At the r2SCAN+rVV10 level, Cu(001) on a Ta₂C(0001) (anti-CdI2 structure) substrate shows a work of separation of 4.29 J/m^2, a W_adh (upper limit 2 × metal surface energy) of 4.04 J/m^2, a contact angle of 0 ° and an equilibrium interfacial distance d0 of 2.09 Å.
According to r2SCAN+rVV10, GdFeO3-type SrRuO₃(010) with a cubic CoSi₂(110) overlayer has a work of separation of 3.31 J/m^2, a shortest interatomic distance across the interface of 1.68 Å and a Φ(CoSi₂) − Φ(SrRuO₃) of 0.167 eV.
At the r2SCAN+rVV10 level, hexagonal MoTe₂(0001) with an α-NaFeO2-type KBiS₂(10-11) overlayer, coincidence cell 2 shows a work of separation of 0.240 J/m^2, a shortest interatomic distance across the interface of 3.38 Å and an interfacial dipole shift of -0.182 eV.
At the r2SCAN+rVV10 level, fcc Cu(100) with an orthorhombic FeB(001) overlayer shows a work of separation of 3.43 J/m^2, a shortest interatomic distance across the interface of 2.03 Å and a Φ(FeB) − Φ(Cu) of 0.169 eV.